Calculated properties

Compound, Method, Remark, Result
Ru(MeCp) adsorbed on Ru(0001), RPBE//rev-vdW-DF2, the same calculation in rev-vdW-DF2 missed its lab check, "formation energy, ΔE_form, using solid Ru, CH₄ gas and H₂ gas as references 6.84 eV"
CH₃C(CH)N(ads) on Mo(110), RPBE//rev-vdW-DF2, the same calculation in rev-vdW-DF2 missed its lab check, "reaction energy to form it from the gases CH₄, NH₃ and H₂ 2.42 eV"